First-principles data

## SiH3(NiPr2) adsorbate on the (010) face of fluorinated β-Ga2O3, 2.9 terminal F/nm² and 8.7 bridging F/nm², 0.73 intact molecules per nm²
r2SCAN+rVV10 results
remark: the surface is metastable, as it has a lower form; at best metastable, as a reacted form is lower in r2SCAN+rVV10
length of the shortest adsorbate-to-surface H-Ga bond: 1.70 Å
largest Si-H bond length change, adsorbed minus free molecule: 0.114 Å
largest Si-N bond length change, adsorbed minus free molecule: -0.033 Å
largest C-N bond length change, adsorbed minus free molecule: 0.015 Å